DFT results

HSE06-D3(BJ) on r2SCAN+rVV10 geometries gives the van der Waals bilayer of monolayer GaSe-type AlS on polar monolayer α-In2Se3-type Ga2S3 (AlS in the GaSe structure on the sixfold side of the polar layer, whose dipole points away from it, 1×1 on 1×1 cells, polar layer strained to fit) (remark: not checked against measurements) a step in the planar-averaged electrostatic potential, upper vacuum minus lower of -1.672 V.